Computed values

Within r²SCAN, CrGaIrRu (F$\bar{4}$3m) is found to have an atomic volume of 13 A^3/atom. AgCu$_{3}$S$_{3}$ (R$\bar{3}$) was studied in r²SCAN, where its DOS at the Fermi level equals 0.77 per eV per atom. Within r²SCAN, Ga$_{2}$TiV$_{3}$ (C2/m) is found to have an atomic volume of 15 A^3/atom. GaPdSc$_{2}$ (P4/mmm) was studied in r²SCAN, where its interband part of Im ε(ω) at a photon energy of 3 eV equals 9.1 and its interband part of Im ε(ω) at a photon energy of 5 eV equals 13. Within r2SCAN+rVV10, SrCaSn2As2 (P4mm) is found to have a reflectivity (450 nm) of 34 %, a reflectivity (550 nm) of 43 %, a reflectivity (633 nm) of 46 % and a reflectivity (650 nm) of 45 %. C$_{10}$H$_{7}$O$_{5}$W (P$\bar{1}$) was studied in r2SCAN+rVV10, where its mean atoms-in-molecules (AIM) charge on W equals 1.51 e, its mean atoms-in-molecules (AIM) charge on H equals 0.10 e, its mean atoms-in-molecules (AIM) charge on C equals 0.37 e and its mean atoms-in-molecules (AIM) charge on O equals -1.19 e. InO$_{8}$P$_{2}$Sc (I$\bar{4}$m2) was studied in r²SCAN, where its stiffness matrix element C$_{11}$ equals 279 GPa, its stiffness matrix element C$_{12}$ equals 44.6 GPa, its stiffness matrix element C$_{13}$ equals 128 GPa, its stiffness matrix element C$_{33}$ equals 416 GPa, its stiffness matrix element C$_{44}$ equals 87.6 GPa and its stiffness matrix element C$_{66}$ equals 31.2 GPa. Co$_{5}$MnTi$_{6}$ (Immm) was studied in r²SCAN, where its average QTAIM atomic volume of Ti equals 9.8 Å^3, its average QTAIM atomic volume of Mn equals 16.4 Å^3 and its average QTAIM atomic volume of Co equals 16.7 Å^3. SrPt3Al2 (P6/mmm) was studied in r²SCAN, where its average QTAIM atomic volume of Sr equals 17.7 Å^3, its average QTAIM atomic volume of Pt equals 26.4 Å^3 and its average QTAIM atomic volume of Al equals 6.3 Å^3. Within r2SCAN+rVV10, Ga$_{3}$PTe$_{3}$ (Cm) is found to have a V$_{zz}$(P) of -0.99 ×10²¹ V/m² and an EFG asymmetry parameter η at the P site of 0.36. Within r2SCAN+rVV10, C26H24CuN6O6 (P-1) is found to have an average QTAIM atomic volume of N of 15.1 Å^3, an average QTAIM atomic volume of H of 6.0 Å^3, an average QTAIM atomic volume of Cu of 11.0 Å^3, an average QTAIM atomic volume of C of 9.4 Å^3 and an average QTAIM atomic volume of O of 17.2 Å^3. AgHfGeO5 (C2/c) was studied in HSE06, where its calculated direct band gap equals 2.24 eV and its calculated E$_{g}$ (with SOC) equals 2.11 eV.